First-principles data

Formula & Case & Functional & Shortest bond from adsorbate S to surface Cu [angstrom] & Maximum change in S–H bond length upon adsorption [angstrom] \\
\hline
SH adsorbed on bare Cu(111) & coverage 1.14 per nm², intact & r²SCAN+rVV10 & 2.27 & 0.021 \\